Simulation summary

Task: estimate the rev-vdW-DF2 result for vanadium tungsten molybdenum silicide (VWMoSi6) in Fmm2.
Answer: computed electronic band gap 0.0 eV

Q: What does HSE06@PBE give for a 2D sheet of InTeI?
A: The E_vac − E_CBM is 4.0 eV.

Q: What does PBEsol give for Ti2Si3C3Sn2 in P3m1?
A: The mean density of states in a window of roughly ±0.2 eV centred on EF is 0.560 states/eV per atom, the near-EF spin polarization is 12.84 % and the maximum site-projected spin moment is 0.370 μ_B.

Task: estimate the r²SCAN result for yttrium scandium indium nitride (YScInN3) in Cmmm.
Answer: computed electronic band gap 1.0 eV